| Compound | Symmetry | Functional | Result |
|---|---|---|---|
| Sc5RuPd4 | P4/mmm, #123 | DFT-r2SCAN | density of states within about 0.2 eV of the Fermi energy 0.483 states/eV per atom; Hill shear modulus 49.05 GPa; VRH-averaged elastic modulus E 130.3 GPa; elastic stiffness coefficient c11 201.4 GPa; elastic stiffness coefficient c12 87.50 GPa; elastic stiffness coefficient c13 93.61 GPa |
| Mn3Fe | P63/mmc, #194 | AM05 | density of states within about 0.2 eV of the Fermi energy 1.214 states/eV per atom |
| Nb2TiSiC4 | P3m1, #156 | DFT-HSE06 | density of states within about 0.2 eV of the Fermi energy 0.345 states/eV per atom |
| FeAl4 | I4/m, #87 | DFT-r2SCAN | density of states within about 0.2 eV of the Fermi energy 0.450 states/eV per atom |